Simulation summary

Compound, Theory, Remark, Energy of dissociation at 0 K [eV]
gas-phase dissociation BaMe⁺ → Ba⁺ + CH3, ωB97M-V//ωB97X-D3(BJ), not checked against measurements, 2.41